Calculations on a molecule of O2 occupying an interstice of a low-density amorphous InGaZnO4 network (mass density 4.75 g/cm³) (void-adjacent site where it sits as triplet O2 in charge state 0, neither O bonded to a metal) with r2SCAN meta-GGA (remark: a learned potential made the glass; not checked against measurements, and a related check on crystals missed; one site in one model) yield a (0/−1) charge transition level below the CBM of 0.30 eV.
Calculations on one F atom replacing one O atom in amorphous In-Ga-Zn oxide (In:Ga:Zn atomic ratio 1:3:2) (O site originally coordinated by two Ga at 1.82 and 1.88 Å and one Zn at 1.94 Å) with DD-PBE0 (remark: a learned potential made the glass; not checked against measurements; one site in one model; the ion has left its site, so it's more like an interstitial near a neutral vacancy) yield a (+1/−1) charge transition level below the CBM of 0.16 eV.
Calculations on one N atom replacing one O atom in amorphous In-Ga-Zn oxide (In:Ga:Zn atomic ratio 5:1:3) (on O site, pre-defect bond distances to Ga/Zn/Zn = 1.85/1.94/1.95 Å) with DD-PBE0 (remark: a learned potential made the glass; not checked against measurements, and a related check on crystals missed; a single hole may be bound too weakly; one site in one model) yield a (+1/0) charge transition level below the CBM of 1.09 eV, a (0/−1) charge transition level below the CBM of 1.06 eV, a (+1/0) charge transition level above the VBM of 1.88 eV and a (0/−1) charge transition level above the VBM of 1.90 eV.
With DD-PBE0, we obtain for interstitial H in amorphous In-Zn oxide (In:Zn = 1:2) (156-atom sample no. 1) (remark: a learned potential made the glass; not checked against measurements) a conduction band minimum minus the (+1/-1) transition level from the lowest formation energy over sites in each charge state (only the hydride included for -1) of -0.74 eV and a trap depth below EC of the (+1/-1) level, with the energetically preferred site taken for each charge of -0.58 eV.
Calculations on one N atom replacing one O atom in amorphous In-Ga-Zn oxide (In:Ga:Zn atomic ratio 10:1:1) (4-fold O site, pre-defect In–O distances 2.11/2.18/2.20/2.44 Å) with HISS (remark: a learned potential made the glass; not checked against measurements, and a related check on crystals missed; one site in one model) yield a (+1/−1) charge transition level below the CBM of 0.50 eV and a (+1/−1) charge transition level above the VBM of 2.35 eV.
Calculations on amorphous indium gallium oxide (2:1 In:Ga) with one O replaced by N (on O site, pre-defect bond distances to Ga/In/In = 1.90/2.03/2.18 Å) with DD-PBE0 (remark: a learned potential made the glass; not checked against measurements, and a related check on crystals missed; one site in one model) yield a (+1/−1) charge transition level below the CBM of 0.43 eV and a (+1/−1) charge transition level above the VBM of 2.74 eV.
Calculations on N on O's site in amorphous Ga-Zn oxide (Ga:Zn = 2:1) (at an O site originally bonded to Ga at 1.84 Å, Ga at 1.88 Å, Zn at 1.96 Å) with HSE06 hybrid DFT (remark: a learned potential made the glass; not checked against measurements, and a related check on crystals missed; the RPA puts such levels lower in energy; one site in one model) yield a (+1/−1) charge transition level below the CBM of 1.64 eV.
With HSE06 (relaxed in HSE06), we obtain for amorphous gallium zinc oxide (1:5 Ga:Zn) with one O replaced by N (O site originally coordinated by two Ga at 1.80 and 1.82 Å and one Zn at 1.96 Å) (remark: a learned potential made the glass; not checked against measurements, and a related check on crystals missed; one site in one model; includes a lasting rearrangement of the glass) a (+1/0) charge transition level below the CBM of 1.67 eV, a (+1/−1) charge transition level above the VBM of 1.41 eV and a (+1/0) charge transition level above the VBM of 0.92 eV.